DFT results

## amorphous Si₃N₄, surface groups: 4.3 NH₂/nm² + 4.3 NH/nm², reaction Ru(tmm)(CO)3 → Ru(tmm)(CO)2* + CO (Ru(tmm)(CO)3 = tricarbonyl(trimethylenemethane)ruthenium) at a full inhibitor layer of 2,2,6,6-tetramethyl-3,5-heptanedione (enol) (bound by Hthd + NH2* → C11H19O2* + NH3; 1.7 per nm²), less one molecule per cell,, 1.16 nm² cell
r2SCAN+rVV10 results
remark: one patch of a glass that a learned potential made; the reference layer relaxed to a lower form; the slab has a lower form
Bader charge of the reacting N atom at the transition state: -1.55 e
Bader charge of the reacting Ru atom at the transition state: 0.85 e
Bader charge of the reacting C atom at the transition state: 1.17 e